Simulation summary

At the r2SCAN+rVV10 level, the etch step SF4(g) → F (on 1 Al) + SF3 (near the surface, with no covalent bond to it), where the SF3 is held as a cation (SF4 breaking its S-F bond) on bare (0001) surface of α-Al2O3 (simulation box with 1.37 nm² in-plane area) (remark: not checked against measurements) shows a reaction energy (from the separated reactants to the product) of -1.99 eV.
At the RPBE//rev-vdW-DF2 level, the decomposition SiI2* → SiI* + I* over MnP-structured RhSi (011), Si termination, axes b < a < c (remark: not checked against measurements) shows a reaction energy (each species adsorbed separately) of -0.13 eV.
At the ωB97M-V//r2SCAN+rVV10 level, the reaction C-H* + RuO4 → C-(RuO4·H)* at a full inhibitor layer of (dimethylamino)trimethylsilane (bound by SiMe3(NMe2) + H* → SiC3H9* + C2H7N; 0.7 per nm²) on methyl-functionalized amorphous SiO2 (model of SiOCH) with 2.8 Si-CH3/nm² and 1.4 OH/nm² (1.45 nm² of surface per supercell) (remark: not checked against measurements; one patch of a glass that a learned potential made; the slab may have a lower form) shows a reaction energy (from the separated reactants to the adsorbed products) of -2.13 eV.
According to optB88-vdW//rev-vdW-DF2, the reaction cyclo[C(C(CH)(CH3))CHCHC(CH3)CHCH]* + O* → cyclo[C(C(CH)(CH3))CHCHC(CH2)CHCH]* + OH* on Ru(10-11) (remark: not checked against measurements) has a reaction energy (each species adsorbed separately) of 0.17 eV.
At the optB88-vdW//rev-vdW-DF2 level, H transfer to the surface, BHOC(CH3)(CHC(CH3)(O))* → BOC(CH3)(CHC(CH3)(O))* + H*, on Mo(110) (remark: not checked against measurements) shows a reaction energy (each species adsorbed separately) of 0.07 eV.
At the rev-vdW-DF2 level, the surface reaction CCCCC_ads → CCC_ads + C2_ads over Rh(211) (remark: not checked against measurements) shows a reaction energy (each species adsorbed separately) of -0.70 eV.
According to RPBE//rev-vdW-DF2, the reaction SiHCl3* → SiHCl2* + Cl* on Si-terminated tetragonal WSi2(112) (remark: not checked against measurements) has a reaction energy (each species adsorbed separately) of -1.32 eV.
At the RPBE//rev-vdW-DF2 level, Al(CH3)Br2* → AlBr2* + CH3* on Al-terminated Al3Ti(110) (remark: this method puts whole depositions too far uphill) shows a reaction energy (each species adsorbed separately) of 0.22 eV.
According to ωB97M-V//r2SCAN+rVV10, the reaction Hf(NMe2)4 → HfC8H24N4(H2)* (in which the surface's O-H bond parts, with what it took from the surface in brackets; Hf(NMe2)4 = tetrakis(dimethylamido)hafnium) on a-WO3 surface (4.1 OH nm⁻²) representing the native oxide of tungsten (1.46 nm² of surface per supercell) (remark: not checked against measurements; one patch of a glass that a learned potential made) has a reaction energy (from the separated reactants to the adsorbed products) of -3.63 eV.
At the RPBE//r2SCAN+rVV10 level, the reaction SiH2Cl* → SiH2* + Cl* (decomposition of an adsorbed fragment; the group's Cl moves to a surface Si atom that is two bonds from its site, and its Si atom bonds to a surface Si atom that is bonded to its site) at neighbouring atoms of two dimers in one row (Si-SiH2Cl and Si-Cl) on otherwise unpassivated Si(001)-(2×1) (slab model with a 2.36 nm² lateral cell) (remark: not checked against measurements) shows a reaction energy (to the product, at the best site found) of -0.89 eV.
According to HSE06-D3(BJ)//r2SCAN+rVV10, the reaction N-AlMe2* + NH2 → N-AlMe(CH2)* + NH3 (hydrogen abstraction by a radical; following N-H* + AlMe3 → N-AlMe2* + CH4; the grafted Al is bonded to one N and one NH2 of the surface) on AlN(10-10) slab whose top Al atoms each carry one NH2 and whose top N atoms each carry one H (simulation box cross-sectional area: 0.93 nm2) (remark: not checked against measurements) has a reaction energy (from the separated reactants to the separated products) of -0.50 eV, a reaction energy (from the separated reactants to the adsorbed products, before desorption) of -0.70 eV and a desorption energy of the gaseous product of 0.20 eV.
According to optB88-vdW//r2SCAN+rVV10, the reaction O-[C3H9Si]* + Hf(NMe2)4 → O-Hf(NMe2)3* + [C3H9Si]NMe2 (Hf(NMe2)4 = tetrakis(dimethylamido)hafnium) at a full inhibitor layer of (dimethylamino)trimethylsilane (bound by SiMe3(NMe2) + H* → SiC3H9* + C2H7N; 2.7 per nm²), less one molecule per cell, on amorphous MoO3, OH coverage 4.1 nm⁻² (native MoOx model) (1.46 nm² of surface per supercell) (remark: not checked against measurements; may be too low, as electrons probably enter the slab's coarsely sampled conduction band; one patch of a glass that a learned potential made) has a reaction energy (from the separated reactants to the adsorbed products) of -0.64 eV.
At the rev-vdW-DF2 level, the surface reaction Ta(NH3)Cl2(a) → Ta(NH3)Cl(a) + Cl(a) on the N termination of ε-TaN(10-11) (remark: this method puts whole depositions too far uphill) shows a reaction energy (each species adsorbed separately) of -0.34 eV.
At the r2SCAN+rVV10//rev-vdW-DF2 level, the reaction CHCCHO* → CHCCO* + H* on Cu(111) (remark: not checked against measurements) shows a reaction energy (each species adsorbed separately) of 0.33 eV.
At the RPBE//rev-vdW-DF2 level, the elementary step NH3* → NH2* + H* on the Si-terminated (011) surface of PtSi (axes b < a < c) (remark: not checked against measurements) shows a reaction energy (each species adsorbed separately) of -0.65 eV.
According to r2SCAN+rVV10//rev-vdW-DF2, the formation of AlI2* and CH3CH(CH3)O* from Al(CH3CH(CH3)O)I2* on the Al-terminated γ-TiAl(110) slab (remark: this method puts whole depositions too far uphill; the slab's lower magnetic state isn't used) has a reaction energy (each species adsorbed separately) of 0.39 eV.
At the r2SCAN+rVV10//rev-vdW-DF2 level, the reaction Al(CH3CH(CH2)CH3)* → Al* + CH3CH(CH2)CH3* on Al/Sc-terminated Al3Sc(111) precovered with 13.8 Al per nm² (slab area 1.16 × 10⁻¹⁴ cm² per cell) (remark: this method puts whole depositions too far uphill) shows a reaction energy (each species adsorbed separately) of 0.47 eV.
At the optB88-vdW//rev-vdW-DF2 level, CHC* dissociation into CH* and C* on the Si-terminated NbSi2(10-12) surface (remark: not checked against measurements) shows a reaction energy (each species adsorbed separately) of 0.35 eV.
According to HSE06-D3(BJ)//r2SCAN+rVV10, the reaction [C5HF6O2]* + HfCp(NMe2)3 → NMe2* + [C5HF6O2]Hf(C5H5)(NMe2)2 (HfCp(NMe2)3 = (cyclopentadienyl)tris(dimethylamido)hafnium) at a full inhibitor layer of hexafluoroacetylacetone (enol) (bound by Hhfac + NH2* → C5HO2F6* + NH3; 1.7 per nm²), less one molecule per cell, on amorphous Si3N4 with surface densities of 4.3 NH2 and 4.3 NH per nm² (1.16 nm² of surface per supercell) (remark: not checked against measurements; its edge-sharing tetrahedra may be unusually reactive; one patch of a glass that a learned potential made; other bonds change too; the slab has a lower form) has a reaction energy (from the separated reactants to the adsorbed products) of -1.62 eV and a reaction energy (from the separated reactants to the separated products) of -0.68 eV.
According to r2SCAN+rVV10, the reaction HfCl4 → HfCl3* + Cl* at a full inhibitor layer of thiophene (bound by thiophene → C4H4S*; 2.7 per nm²), less one molecule per cell, on clean tungsten (110) surface (1.48 nm² of surface per supercell) (remark: not checked against measurements) has a reaction energy (from the separated reactants to the adsorbed products) of -2.17 eV.
At the HSE06-D3(BJ)//r2SCAN+rVV10 level, the reaction Br* + H* → HBr(g) (recombinative desorption) at the two atoms of one dimer (Si-Br and Ge-H) on otherwise unpassivated Si(001)-(2×1) (slab model with a 2.36 nm² lateral cell) (remark: not checked against measurements) shows a reaction energy (to the separated products) of 2.54 eV.
According to r2SCAN+rVV10//rev-vdW-DF2, the reaction Ti(CH3CH(CH3)O)3(NH2)* → Ti(CH3CH(CH3)OH)(CH3CH(CH3)O)2(NH)* on N/Ti-terminated TiN(100) (remark: this method puts whole depositions too far uphill) has a reaction energy (each species adsorbed separately) of 1.78 eV.
At the RPBE//rev-vdW-DF2 level, NH2NH(ads) → NH2(ads) + NH(ads) on mixed-terminated (Hf/N) HfN(100) (remark: not checked against measurements; the program warned about an electronic state) shows a reaction energy (each species adsorbed separately) of -1.55 eV.
According to r2SCAN+rVV10//rev-vdW-DF2, the reaction Mo(NH2)Cl3* → Mo(NH)Cl3* + H* on Mo/N-terminated β-Mo2N(001) (remark: this method puts whole depositions too far uphill; may include the slab's own magnetism; the program warned about an electronic state) has a reaction energy (each species adsorbed separately) of 0.32 eV.